DFT results

We ran r2SCAN meta-GGA on an O atom (bonded to 1 In and 2 Ga; 3.19 Å from the defect) at an O vacancy (charge 0; the missing O was bonded to 2 In and 1 Ga; nearest metals Ga at 1.6 Å, In at 1.7 Å, In at 2.5 Å, In at 3.5 Å and In at 3.5 Å) in amorphous InGaZnO4 (cooled at 270 K/ps) (remark: such values missed their lab check; a learned potential made the glass) and found that its quadrupole coupling C_Q of ¹⁷O is 6.13 MHz and its field-gradient asymmetry η is 0.36.